Calculated properties

Sc5Rh2 (C2/c), (30-1) surface plane by r²SCAN → surface energy γ 1.40 J/m²
GaAl3Sb4 (Pmn2_1), (230) surface plane by r2SCAN+rVV10 → surface energy γ 0.67 J/m²
CaSnSeS (R3m), (10-14) surface by r2SCAN+rVV10 → surface energy γ 0.41 J/m²
PtGe2O6 (P42/mnm), (100) surface by r²SCAN → surface energy γ 1.53 J/m²